Calculated properties

Task: estimate the LAK on r2SCAN geometries result for an O atom (bonded to 4 In; 2.68 Å from the defect) at an O vacancy (charge 0; the missing O was bonded to 4 In; nearest metals In at 2.0 Å, In at 2.1 Å, In at 2.5 Å, In at 2.7 Å and Ga at 3.4 Å) in amorphous 4:1:1 indium-gallium-zinc oxide (remark: such values missed their lab check; a learned potential made the glass).
Answer: quadrupole coupling C_Q of ¹⁷O -3.11 MHz

Task: estimate the rev-vdW-DF2 result for SiH3N(CH3)2 adsorbed on Si-terminated PtSi(011) (axes b < a < c) precovered with 3.8 N(CH3)2 per nm² (simulation cell of 1.58 nm² in the surface plane).
Answer: net Bader charge on the adsorbate -0.03 e, work function change on adsorption -0.38 eV and highest harmonic wavenumber of the adsorbate 3076 cm-1